Simulation summary

According to r2SCAN ΔSCF, Hᵢ in 4H-carborundum (4H polytype, charge +1, atom: Si with 4 C at 1.86 to 1.96 Å, 3.0 Å from the defect) (remark: such values missed their lab check; the frozen core may make Si's shifts 10 to 20% too large) has a core-level Si 2p binding-energy shift (relative to the same site in the perfect crystal) of 1.01 eV, a core-level Si 2p binding-energy shift (relative to the mean over Si's sites in the perfect crystal) of 1.00 eV, an initial-state part of the Si 2p shift (relative to the same site in the perfect crystal) of 1.01 eV and a final-state (screening) part of the Si 2p shift (relative to the same site in the perfect crystal) of 0.00 eV.
At the binary-encounter-Bethe (BEB) theory on Hartree-Fock orbitals with an ωB97M-V threshold level, gaseous GeH4 (name: germane) (remark: not checked against measurements) shows an electron energy at the peak of the ionization cross section of 58 eV.
At the PBEsol level, wolfram [#229] (stretched equally in all directions within (100), thickness unconstrained) shows a mean in-plane true stress (at 9% biaxial strain) of 33.7 GPa, a mean in-plane true stress (at 9.5% biaxial strain) of 32.5 GPa and a mean in-plane true stress (at 10% biaxial strain) of 29.2 GPa.
According to r2SCAN, an O vacancy holding one H in amorphous In-Ga-Zn oxide (In:Ga:Zn = 1:4:1) (charge 0, as a hydroxyl whose O is bonded to Ga at 1.94 Å, In at 2.28 Å, with the next O 2.48 Å from H) (remark: a learned potential made the glass) has a O-H bond length of 0.966 Å and a Bader charge of H of 0.57 e.
At the PBEsol level, interstitial N in monoclinic HfO2 [P21/c] (in the lowest form on its migration path) (remark: not checked against measurements) shows a relaxation volume (charge +3, Fermi level at the valence band top) of 5.1 Å³ and a relaxation volume (charge +3, Fermi level at the conduction band bottom) of 9.6 Å³.
At the PBEsol ΔSCF on HSE06 geometries level, a Hf atom (bonded to 7 O at 2.05 to 2.37 Å; 2.9 Å from the defect's centre; 3.1 Å into the amorphous HfO2 from the interface) at an O vacancy (charge +1; spin moment 1 μB; 1.7 Å into the amorphous HfO2 from the interface) in a stack of a-HfO₂-coated a-Al₂O₃ (remark: atoms' shifts narrowly missed their lab check; one small model of the interface; includes a wider rearrangement of the stack; the carrier is trapped on other atoms nearby; includes a move of the unpaired electrons, which photoemission may not show; the frozen core made Hf's shifts 21% too large in test molecules) shows a final-state (screening) part of the Hf 4f shift (relative to the same atom without the defect) of -0.24 eV.
According to r2SCAN-D4//ωB97X-D3(BJ), the gas-phase dissociative ionization e⁻ + IrO2F → IrO2⁺ + F + 2 e⁻ (remark: not checked against measurements) has a thermochemical threshold energy at 0 K of 14.82 eV.
According to HISS, interstitial H near the Si(001)/Si₂N₂O interface (4.3 Å into the amorphous Si2N2O from interface 2, bonded to 1 N at charge +1, bonded to 2 Si at charge -1, Fermi level at the VBM of Si, against H2 molecules) (remark: one site in one model; its depth differs with its charge; not checked against measurements) has a formation energy (charge -1) of 2.37 eV.
According to PBEsol on r2SCAN+rVV10 geometries, germanium-alloyed rutile TiO₂ containing 1 Ge in place of Ti per 8 formula units (coherent (101) epilayer on MoO₂ substrate, SG P1, ideal rutile crystal axes) (remark: not checked against measurements) has a mean Born effective charge of O along a of -2.48 e, a mean Born effective charge of O along b of -2.63 e and a mean Born effective charge of O along c of -3.48 e.
At the optB88-vdW//rev-vdW-DF2 level, adsorbed MoNCl₄ on β-phase Mo₂N(001) with a mixed Mo–N termination (remark: the same calculation in rev-vdW-DF2 missed its lab check; some starts fell apart, so it may be short-lived) shows a formation energy (against Mo(s), HCl(g), NH3(g) and H2(g)) of -6.34 eV.
At the optB88-vdW//rev-vdW-DF2 level, the RuF dissociation step (RuF(a) → Ru(a) + F(a)) on Ru(0001) with an existing oxygen adlayer of 11.8 atoms/nm² (1.02 nm² of surface per periodic cell) (remark: the same calculation in rev-vdW-DF2 missed its lab check on clean surfaces' barriers; the products may have a lower form, or attract; the top lies below the separated reactants or products) shows a reverse activation barrier from the separately adsorbed products of -0.16 eV.
At the r2SCAN+rVV10 level, a rutile TiO₂ supercell (8 formula units) with 1 Y and 1 Sb substituting for Ti atoms (lowest in energy of the arrangements tried, relaxed to σij = 0, C2/m space group) (remark: not checked against measurements) shows an effective coordination number of Sb of 5.9, a largest displacement of Sb from its ideal site of 0.00 Å, a mean bond length of Y of 2.197 Å, a shortest bond of Y of 2.160 Å, an effective coordination number of Y of 6 and a largest displacement of Y from its ideal site of 0.00 Å.
At the LAK level, Li2RhGa [F-43m] (remark: not checked against measurements) shows a ballistic conductance per area (across the (001) plane) of 0.820 ×10¹⁵ S/m², a ballistic conductance per area (across the (110) plane) of 0.776 ×10¹⁵ S/m², a ballistic conductance per area (across the (111) plane) of 0.778 ×10¹⁵ S/m² and a ballistic conductance per area (mean over all planes) of 0.795 ×10¹⁵ S/m².
At the ωB97M-V/SMD//B3LYP-D4 level, the intermediate in the aqueous cleavage of the Si-H bond of Si(OH)-H on an edge of a ten-atom cage cut from silicon and capped with H, as on a (100) face (a cluster model of silicon) by OH⁻ (3 further explicit waters, etchant at 1 mol/L, associative path; at this point: adduct) shows a Si-H Wiberg bond order (bond to the leaving group) of 0.84, an intrinsic atomic orbital charge on the central Si of 0.99 e and an intrinsic atomic orbital charge on the leaving H of -0.21 e.
At the ωB97M-V//ωB97X-D3(BJ) level, gaseous CoHF (name: fluorohydridocobalt) (remark: not checked against measurements) shows a vertical ionization energy of 11.22 eV, a vertical electron affinity of 1.60 eV, an adiabatic electron affinity of 1.65 eV and an anion vertical detachment energy of 1.71 eV.
At the transition-state theory on rev-vdW-DF2//r2SCAN+rVV10 level, the etch step (*Si)3SiBr + HF(g) → (*Si)2SiBrF + *SiH (HF breaking the Si-Si back bond) on H-terminated Si(111) (one H per surface Si atom) (computational cell spanning 1.15 nm² in the surface plane) (remark: r2SCAN+rVV10 missed its lab check on barriers; other bonds change too) shows a log10 of the rate of crossing the barrier in s⁻¹ (from the gas at 1 Torr, per free site, 25 °C) of -24.8, a log10 of the rate of crossing the barrier in s⁻¹ (from the gas at 1 Torr, per free site, 250 °C) of -13.0, a log10 of the rate of crossing the barrier in s⁻¹ (from the gas at 1 Torr, per free site, 600 °C) of -6.6, a log10 of the rate constant of crossing the barrier in s⁻¹ (from the adsorbed state, 25 °C) of -18.9 and a log10 of the rate constant of crossing the barrier in s⁻¹ (from the adsorbed state, 250 °C) of -5.9.
According to r2SCAN-D4//ωB97X-D3(BJ), the gas-phase ion-pair formation e⁻ + Ni(NMe2) → Ni⁺ + NMe2⁻ + e⁻ (remark: not checked against measurements; the double hybrid and the other functionals disagree) has a thermochemical threshold energy at 0 K of 10.23 eV.
At the PW6B95-D3(BJ)//ωB97X-D3(BJ) level, the gas-phase ligand exchange Mo(N(CH3)2)4 + SiH2Cl2 → Mo(N(CH3)2)3Cl + SiH2ClN(CH3)2 (remark: not checked against measurements) shows an activation enthalpy at 298 K (from separated reactants, singlet path) of 14.7 kJ/mol.
At the B3LYP-D4/C-PCM level, the aqueous cleavage of the Si-O bond of Si(OSiH3)2(OH)-OSiH3 (a cluster model of SiO2) by H2O2 (keeping its O-O bond) (3 further explicit waters, etchant at 1 mol/L, associative path) (remark: this method missed its lab check) shows a Gibbs energy rise at 25 °C (between the two points that set ωB97M-V's barrier) of 90.1 kJ/mol.
At the LDA level, polar o-ZrO₂ with 6.25% of the cations replaced by Ge (coherently strained (001) film, -1% biaxial, disorder represented by one Zr₃₀Ge₂O₆₄ quasirandom cell, single ferroelectric domain, 1-axis long, 3-axis parallel to the fluorite-referenced polarization) (remark: not checked against measurements) shows a piezoelectric constant e33 of -1.72 C/m², a piezoelectric constant e31 of -1.26 C/m², a piezoelectric constant e32 of -2.06 C/m², a piezoelectric constant e15 of -0.13 C/m² and a piezoelectric constant e24 of 0.99 C/m².
According to PBE0-D3(BJ)//ωB97X-D3(BJ), the homogeneous gas-phase protolytic reaction between BCl₃ and H₂O₂ producing BCl₂OOH and HCl (remark: the same calculation in ωB97M-V missed its lab check on activation energies) has an activation enthalpy at 298 K (from separated reactants, singlet path) of 40.1 kJ/mol.
At the ωB97M-V//ωB97X-D3(BJ) level, gaseous NEt (name: ethylnitrene) (remark: not checked against measurements) shows a vertical ionization energy of 10.51 eV, an adiabatic ionization energy (the cation is rearranged) of 6.88 eV, a vertical electron affinity of 0.04 eV and an anion vertical detachment energy of 0.21 eV.
At the PBEsol level, Si substituting for Ru at the metastable form of the coincidence interface of RuAl(110) with O-terminated α-quartz SiO2(0001) (area per solute 1.26 nm², supercell with 10:6 surface cells, rotation angle 0°, in-plane strains in SiO₂ of 1.1% and -1%) (remark: not checked against measurements; an idealized interface, with no sites tried inside the SiO2; the partner has distorted; the clean interface may be only metastable; the interface was relaxed in a higher electronic state) shows a segregation energy from a substitutional site in bulk RuAl (negative if bound) (most stable site) of -3.10 eV.
At the r2SCAN+rVV10 level, atomic F adsorbed on fluorinated rutile TiO2(110), with 5.2 terminal F and 5.2 bridging F per nm² (0.87 adsorbates per nm²) (remark: the surface is metastable, as it has a lower form; a bond of the surface opens) shows a net Bader charge on the adsorbate of -0.56 e, a vacuum level shift on adsorption of -0.28 eV and a magnitude of the adsorbate's Hirshfeld spin moment of 0.00 μB.
According to vdW-DF2, H2O adsorbed on bare Ta(110) (coverage 0.81 per nm², intact) (remark: the same calculation in r2SCAN+rVV10 missed its lab check; at best metastable, as a reacted form is lower in r2SCAN+rVV10) has an adsorption energy (negative if bound) of -0.47 eV.
According to ωB97M-V//ωB97X-D3(BJ) (ωB97X-V for some structures), MoCl₄ + SiHCl₃ → Mo(SiCl₃)Cl₃ + HCl (silylation, gas phase) has a Eckart tunneling factor at the highest transition state (100 °C) of 1.6, a Eckart tunneling factor at the highest transition state (200 °C) of 1.3, a Eckart tunneling factor at the highest transition state (300 °C) of 1.2 and a Eckart tunneling factor at the highest transition state (400 °C) of 1.2.
At the RPBE//rev-vdW-DF2 level, O_ad on Ir(211) (remark: the same calculation in rev-vdW-DF2 missed its lab check) shows a formation energy (against H2O(g) and H2(g)) of 0.08 eV.
At the HSE06 level, Sc_Al in wurtzite aluminium nitride (lowest-energy structure taken separately for each charge) (remark: not checked against measurements) shows a relaxation volume (charge 0) of 7.0 Å³, a slope of the formation energy with tensile biaxial strain in the (001) plane (charge 0) of -180 meV/% and a slope of the formation energy with tensile strain under uniaxial stress along [100] (charge 0) of -64 meV/%.
At the PBEsol level, Cu substituting for Mo at the coincidence interface of tetragonal MoSi₂(110) with Ti-terminated TiN(111) (area per solute 0.71 nm², supercell with 4:9 surface cells, rotation angle 0.1°, in-plane strains in TiN of 0.9% and 0.6%) (remark: the same calculation in r2SCAN missed its lab check; an idealized interface, with no sites tried inside the TiN; the conductor would break within itself first) shows a Rice-Wang change in the work of separation per solute atom (negative if embrittling) (solute on the TiN fracture surface) of 0.78 eV.
At the r2SCAN on r2SCAN+rVV10 geometries level, an N atom (bonded to H and 2 C, and to Mo of the surface) of intact adsorbed imidazole on bare Mo(110) (coverage 0.89 per nm²) shows a Bader charge of N (ground state) of -1.17 e, a Bader charge of N (with the core hole, counting its charge) of -1.21 e and an adsorbate's gain of Bader electrons with the core hole (which overstates the charge transfer) of 0.73.
At the LAK level, AsNiPd [#189] (r2SCAN-optimized geometry) shows a ballistic conductance per area (across the (0001) plane) of 0.629 ×10¹⁵ S/m², a ballistic conductance per area (across the (10-10) plane) of 0.535 ×10¹⁵ S/m², a ballistic conductance per area (across the (11-20) plane) of 0.554 ×10¹⁵ S/m² and a ballistic conductance per area (across the (10-11) plane) of 0.592 ×10¹⁵ S/m².
According to a collision-limit estimate on r2SCAN-D4//PBE0-D3(BJ), the gas-phase reaction CoF2 → CoF + F (remark: not checked against measurements; the program warned about an electronic state) has a log10 of an upper bound on the high-pressure rate constant in s⁻¹ (200 °C) of -41.6, a log10 of an upper bound on the high-pressure rate constant in s⁻¹ (300 °C) of -31.4 and a log10 of an upper bound on the high-pressure rate constant in s⁻¹ (400 °C) of -24.3.